Calculations on wurtzite CdSe (uniaxial [11̄00] strain of -1.2%) with hybrid DFT (HSE06) yield a calculated minimum direct band gap of 1.502 eV, a hole effective mass (harmonic mean over directions) of 0.323 m_e, a total energy per atom referenced to zero strain of 0.609 meV atom⁻¹ and a uniaxial stress σ (positive in tension) of -0.538 GPa. Experiment gives unstrained CdSe (P63mc) a hole mass of 0.6 m_e (density-of-states). Experiment gives unstrained CdSe (wurtzite, P63mc) a band gap of 1.73 eV (at Γ).
Calculations on BrI₂ (C2) with GW (G0W0 from HSE06) (remark: doubtful: the step to a band edge, which was taken from another method's bands, may not hold here) yield a calculated minimum direct band gap of 3.200 eV.
Calculations on SiSn (P3̄m1) (uniaxial [112̄0] strain of +1%) with hybrid DFT (HSE06) (remark: doubtful) yield a calculated minimum direct band gap of 0.786 eV.
Calculations on AlInNa₂Te₄ (I4̄) with DD-PBE0 yield a calculated minimum direct band gap of 2.639 eV.
Calculations on Fr₄P₂Zn (R3̄m) (in the unit cell of Fr₄CdP₂) with hybrid DFT (HSE06) yield a calculated minimum direct band gap of 1.104 eV.
With hybrid DFT (HSE06), we obtain for 27H-SiC (P3m1) (+0.5% biaxial strain in the (0001) plane) a calculated minimum direct band gap of 4.070 eV, a total energy per atom referenced to zero strain of 1.002 meV atom⁻¹ and an avg. in-plane stress (+ = tension) of 3.091 GPa. In experiments on unstrained SiC (cubic, F-43m), the smallest direct gap is 6.0 eV (300 K).
With B1WC, we obtain for RbAlSe2O8 (P-3m1) a calculated minimum direct band gap of 4.806 eV.
With hybrid DFT (HSE06), we obtain for ScAgHfSe4 (Imma) a calculated minimum direct band gap of 1.119 eV.
With DFT (PBEsol), we obtain for Cd₆S₂Se₃Te (Pm) (uniaxial [001] strain of -1.6%) a calculated minimum direct band gap of 0.368 eV.
With PBEsol0, we obtain for SnHgSe2 (P3m1) a calculated minimum direct band gap of 0.956 eV.
With r²SCANh, we obtain for alpha-SeSn (uniaxial [001] strain of +0.75%) a calculated minimum direct band gap of 1.571 eV. Experiment gives unstrained SeSn (orthorhombic, Pnma) a smallest direct gap of 1.2 eV (300 K).
With DFT (PBEsol), we obtain for Li₃N (Pm3̄m) a calculated minimum direct band gap of 1.674 eV.
With LAK, we obtain for GeHfO₄ (Cmmm) ((100) plane strained biaxially by -3.6%) a calculated minimum direct band gap of 2.627 eV.
Calculations on MgS₄TeZn₄ (I4̄m2) (in the unit cell of MgCd₄S₄Te) with hybrid DFT (HSE06) yield a calculated minimum direct band gap of 1.682 eV.
Calculations on C₇H₁₃ClN₂O₅ (P2₁/c) (+2.4% [001]/[010] shear strain) with HSE06+D3(BJ) yield a calculated minimum direct band gap of 6.359 eV and a σ_shear of 0.061 GPa.
Calculations on Na3TaF8 (C2/c) (at 2 GPa) with GW (G0W0 from PBE) yield a calculated minimum direct band gap of 9.283 eV.